Calculated properties

Pb2 S1 Te1 [P4/mmm] was studied in PET-OMAD-S (machine-learned potential), where its compression modulus equals 47 GPa.